Computed values

PBEsol gives randomly distributed C interstitials in Ru [P6_3/mmc, no. 194] (12.0 per 100 lattice sites) a density of 12.0 g/cm³ and a volume change from the perfect crystal with as many sites (uncertain by 0.5 points or more) of 6.9 %.

PBEsol predicts that a superlattice built from repeated rutile TiO2/ZrO2 (101) bilayers (2 and 1 cation planes in turn, stress-free, space group P21/c, the ideal rutile cell's axes, single domain at 0 K and fixed strain) (remark: the same calculation in r2SCAN+rVV10 missed its lab check; the rutile cell can't hold a distortion that may lower it; undoped rutile TiO2 comes out much too soft) has a lowest principal static permittivity of 71.7, a middle principal static permittivity of 119 and a highest principal static permittivity of 172.